The reaction O-H* + HfCp(NMe2)3 → O-Hf(C5H5)(NMe2)2* + HNMe2 (HfCp(NMe2)3 = (cyclopentadienyl)tris(dimethylamido)hafnium) at a full inhibitor layer of 1,2,4-triazole (bound by triazole + OH* → C2H2N3* + H2O; 4.2 per nm²) on a-HfO₂ with a surface OH coverage of 6.7 per nm² (1.19 nm² supercell, gas pressure 10 Pa) was studied in transition-state theory on r²SCAN+rVV10 (remark: not checked against measurements; a surface atom is drawn up, over an unknown barrier; from a constrained structure, not a true saddle; one patch of a glass that a learned potential made; with estimated vibrations), where its common logarithm of the net per-site reaction rate in s⁻¹ at 150 °C, competition from other reactions ignored equals -26.6, its common logarithm of the net per-site reaction rate in s⁻¹ at 250 °C, competition from other reactions ignored equals -22.9 and its common logarithm of the net per-site reaction rate in s⁻¹ at 350 °C, competition from other reactions ignored equals -20.4.